hafnium silicate(100) surface in Pmn2₁, #31, thickness t = 4.5 Å | HSE06@PBE | E_vac − E_VBM 7.7 eV
lithium cobalt arsenide (LiCoAs) in P4/nmm, #129, neutral antisite arsenic on the cobalt sublattice, cell size N_atoms = 24 | r2SCAN meta-GGA | average outward breathing displacement of the defect's nearest neighbours 0.077 angstrom | maximum host-atom displacement 0.345 angstrom
hafnium carbide in P6₃mc, #186, neutral interstitial hydrogen, supercell of 32 atoms, under carbon-rich conditions | DFT (PBE) | energy of formation 0.3 eV
Al3As2Sb in Imm2, Ge substituting for Sb, 1 in 5 | DFT (PBEsol) | lattice parameter a 4.045 angstrom | unit-cell parameter b 12.38 angstrom | unit-cell parameter c 5.875 angstrom | mean distance between the dopant and its 4 nearest neighbours 2.479 angstrom | relative change in mean atomic volume -1.426 %
lutetium scandium sulfide (LuSc₃S₄) in Pm3̄m, #221 | MACE-MPA-0 (machine-learned potential) | volume 18 A^3/atom
Ge₂STe(010) surface in Cm, #8, thickness t = 6.1 Å | revPBE | E_vac − E_VBM 4.9 eV
Co-Cu compound CoCu₂ in I4/mmm, #139 | PET-OMat-S (machine-learned potential) | elastic modulus C44 88.08 GPa | Hill-averaged Poisson ratio 0.346 | longitudinal wave velocity of the polycrystalline aggregate 5.107 km s⁻¹ | transverse sound velocity vt of the polycrystalline aggregate 2.476 km s⁻¹ | θD from the mean sound velocity 366.9 K
high-temperature clinoenstatite (MgSiO3) in C2/c | HSE06@PBE | calculated VBM–CBM gap 6.5 eV [experiment: MgSiO3 (enstatite, Pbca): band gap = 8.8 eV (300 K, normal-incidence specular reflectance)]
In7P2As5 in R3m, neutral As vacancy (site 2 of 5), 42-atom cell | r2SCAN meta-GGA | average outward breathing displacement of the defect's nearest neighbours -0.311 angstrom | maximum host-atom displacement 0.344 angstrom
delafossite CuRhO2 in R-3m, neutral O vacancy, under +3% of biaxial strain in the (0001) plane, 28-atom cell | DFT (PBEsol) | average outward breathing displacement of the defect's nearest neighbours -0.195 angstrom | maximum host-atom displacement 0.419 angstrom
MoSeTe in P6̄m2, #187, chlorine at the selenium position, on 1 of 8 sublattice sites | PBE+D3(BJ) | lattice parameter a 3.382 angstrom | unit-cell parameter c 13.12 angstrom | mean distance between the dopant and its 3 nearest neighbours 2.500 angstrom | relative change in mean atomic volume -0.254 %
Ni-Cu-Al compound NiCu₂Al₃ in P3̄m1, #164, (101̄0) face, thickness t = 3.6 Å | DFT (PBEsol) | vacuum work function 4.1 eV
CoNiGeSi in Pmc2₁, #26 | DFT (PBEsol) | DOS near EF (about ±0.2 eV) 0.334 states/eV per atom
GaInAsSb(112̄0) surface in R3m, #160, thickness t = 6.6 Å | DFT (PBE) | mean nearest-neighbor separation 2.612 angstrom | extent of the slab's atomic coordinates along the surface normal 5.250 angstrom | shortest interatomic contact 2.509 angstrom
yttrium tantalate in I4̄m2, #119, neutral oxygen vacancy (next to 2 Ta), cell size N_atoms = 30 | r2SCAN meta-GGA | cell spin magnetic moment 0.000 μ_B | largest single-site spin moment (m_max) 0.000 μ_B
InGaTeSe in Ima2 | DFT (PBEsol) | average nearest-neighbor distance around Te (CN = 2) 2.650 angstrom
Ga₂SbP in P4̄m2, #115 | DFT (PBEsol) | density 5.041 g/cc | mean nearest-neighbor separation 2.459 angstrom | average nearest-neighbor distance around P (CN = 4) 2.414 angstrom | average nearest-neighbor distance around Sb (CN = 4) 2.593 angstrom
Ba-Hg compound BaHg in Pm3̄m, #221 | DFT (PBE) | DOS near EF (about ±0.4 eV) 0.797 states/eV per atom
SrCu2Sb2 in P4/nmm, (100) surface, 6.8 Å film | r2SCAN meta-GGA | mean nearest-neighbor separation 2.748 angstrom | extent of the slab's atomic coordinates along the surface normal 4.947 angstrom | shortest interatomic contact 2.548 angstrom
Au-In compound AuIn₄ in Ccce, #68 | PET-OMat-S (machine-learned potential) | frequency of the lowest Γ-point optical mode (negative values denote imaginary frequencies) 27.13 cm-1
Th2S3-type titanium(III) oxide | MACE-MPA-0+D3(BJ) (machine-learned potential) | formation energy per atom -3.0 eV/atom [experiment: Ti2O3 (β, R-3c): formation enthalpy = -1520.9 kJ/mol (298 K)]
alpha-quartz GeO2 in P3221, neutral Ge vacancy, 27-atom cell | DFT (PBEsol) | average outward breathing displacement of the defect's nearest neighbours -0.207 angstrom | maximum host-atom displacement 0.622 angstrom
titanium molybdenum nitride (Ti₃MoN₂) in Imm2, #44 | MACE-MPA-0 (machine-learned potential) | volume 13 A^3/atom
Rb2KF3 in C2/c | PET-MAD-S 1.6+D3(BJ) (machine-learned potential) | volume 21 A^3/atom